Calculated properties

Within r2SCAN meta-GGA, Ag2ZnPt [P-6m2] is found to have a mean density of states in a window of roughly ±0.2 eV centred on E_F of 0.337 states/eV per atom, an average Fermi velocity of 8.948 10⁵ m/s, a polarization-averaged intraband plasma energy of 7.165 eV, an in-plane Drude plasma frequency of 7.916 eV, a Drude ħω_p (c-axis component) of 5.356 eV and an orientationally averaged ρλ figure of merit of 9.442 10⁻¹⁶ Ω m².